Computed values

clean platinum (111) surface, reaction C5H5* + H* → CpH (ligand's removal by adsorbed hydrogen; following CpH → C5H5* + H*), lateral cell area of 1.07 nm²
functional: r²SCAN+rVV10
remark: its electronic state is in doubt
TS distance between the H and C atoms that become bonded: 1.65 Å
TS bond length of the H–Pt bond that is cleaved: 5.03 Å
TS bond length r(C–Pt), shortest of 5 bonds broken in the reaction: 2.09 Å
TS bond length r(C–Pt), longest of 5 bonds broken in the reaction: 2.85 Å
lower bound on ν_imag at the transition state: 740 1/cm

(101) face of α-cristobalite (SiO2) bearing 4.9 single silanols (≡Si–OH) per square nanometre, reaction Sn-O-H* + LaCp3 → Sn-O-La(C5H5)2* + CpH (next cycle's ligand exchange; following O-H* + SnCl4 → O-SnCl3* + HCl and then O-SnCl3* + H2O → O-SnCl2(OH)* + HCl and then O-SnCl2(OH)* + H2O → O-SnCl(OH)2* + HCl and then O-SnCl(OH)2* + H2O → O-Sn(OH)3* + HCl; the grafted Sn is bonded to one O and one OH of the surface), lateral cell size 1.63 nm²
functional: r²SCAN+rVV10
remark: the starting surface has a lower form
saddle-point distance R(H···C) of the bond formed in the reaction: 1.32 Å
saddle-point distance R(La···O) of the bond formed in the reaction: 2.38 Å
TS bond length of the scissile O-H bond: 1.36 Å
La-C distance at the transition state (a bond that the reaction breaks, shortest of 5): 2.94 Å
La-C distance at the transition state (a bond that the reaction breaks, longest of 5): 3.05 Å
lower bound on the magnitude of the TS imaginary frequency: 1015 1/cm

otherwise H-covered diamond(110), reaction PH2* → PH* + H* (decomposition of an adsorbed fragment; the group's H moves to a surface C atom that is bonded to its site) at two bonded surface atoms (C-PH2 and bare C), 1.07 nm² cell
functional: r²SCAN+rVV10
saddle-point distance R(H···C) of the bond formed in the reaction: 1.54 Å
TS bond length of the scissile P-H bond: 1.65 Å
lower bound on the magnitude of the TS imaginary frequency: 1573 1/cm